Br-capped Si(100)-(2×1) dimer surface, one Br per dimer atom, after F substitution of 5.1 Br per square nanometre, reaction Br(surface) + HF(g) → F(surface) + HBr(g), 1.18 nm² surface cell by (RPA+rSE)@PBEsol//r²SCAN+rVV10 (remark: r2SCAN+rVV10 missed its lab check on metals) => mean energy of reaction for building up this coverage from zero -0.19 eV
Pca2₁ HfO$_2$ with 3.12% Be on cation sites, compensated by vacancies on 1.56% of O sites, (001) epitaxial film, biaxial strain of +2%, alloy modelled by one Hf$_{31}$BeO$_{63}$ SQS, spatially uniform switching where the spacer layers turn polar and the polar layers turn into spacers by DFT (LDA) (remark: not checked against measurements) => ferroelectric switching barrier 33.3 meV per formula unit, reaction energy of polarization switching, E$_{final}$ − E$_{initial}$, without dopant rearrangement 5.6 meV per formula unit, half the switched polarization along c 44.5 μC cm⁻²
hydroxylated bixbyite Y$_2$O$_3$(111) slab carrying 3.1 bridge-bonded OH per nm², band of the O-H stretch of OH bonded to three Y (2 modes per cell) at the reacting site before the step O-H* + MoO2Cl2 → O-MoO2Cl* + HCl, cell area 1.9 nm² by rev-vdW-DF2 => mean bond distance of the stretching bonds 0.972 Å
m-ZrO$_2$, Sc$_{Zr}$–F$_{O}$ complex, charge 0, on the O site with 3 Zr at 2.05 to 2.16 Å, atom: Sc with 6 O at 2.06 to 2.32 Å and 1 F at 2.18 Å, part of the defect by DFT-r2SCAN => QTAIM atomic charge of Sc in the ground state 2.13 e
wurtzite AlN (P6$_3$mc, #186), Mn$_{Al}$, charge 0, spin 2, about C3v symmetry, nucleus: N with 3 Al at 1.86 to 1.89 Å and 1 Mn at 1.99 Å, 1.99 Å from the atom with the most spin, mean of 3 alike by DFT-HSE06 => a$_{iso}$(¹⁴N) 1.75 MHz, nitrogen-14 anisotropic hyperfine parameter (A∥ − a)/2 -0.68 MHz, ¹⁴N NQCC 0.60 MHz, asymmetry parameter η 0.03, net spin within the atom's Voronoi cell 0.062 electrons, s-orbital spin population in the atom's PAW sphere 0.002 electrons
monoclinic HfO2 (P21/c), Nb on Hf's site next to a vacancy of O, charge -3, spin 1, on the O site with 3 Hf at a mean 2.08 Å, about C1 symmetry, nucleus: Nb with 4 O at 2.10 to 2.24 Å and 1 Hf at 2.78 Å, part of the defect and with the most spin by PBEsol on HSE06 geometries (remark: the ground state is unsure) => net spin within the atom's Voronoi cell 1.240 electrons
ScAl (Pm$\bar{3}$m, #221), vacancy-mediated Nb diffusion, occupying the Al lattice site, associated with a missing Al atom by DFT-r2SCAN (remark: not checked against measurements) => impurity–vacancy binding energy (positive if attractive) -0.15 eV
InGaZnO4 (R3m) with La on 11.1% of the Zn sites (1.4×10²¹ cm⁻³), crystal with Ga and Zn in separate layers, periodic array of neutral dopants, at the undoped r2SCAN lattice, no spin-orbit coupling by DFT-r2SCAN (remark: the same calculation in HSE06 missed its lab check) => calculated energy gap change of the dopant-free host with an equal number of excess electrons in a homogeneous neutralizing background -0.002 eV, increase in the absorption threshold energy on adding the same number of electrons to the undoped host in jellium 1.355 eV, electron optical effective mass (undoped host, same electron concentration, jellium background) 0.465 m_e, Drude plasma frequency of the pristine host with the same electron concentration and a uniform compensating background 2.01 eV